compound, space group, system, method, ionization potential (IP) [eV]
V2Al2O7 (001), C2/c, 4.8 Å thick layer, PBEsol, 4.81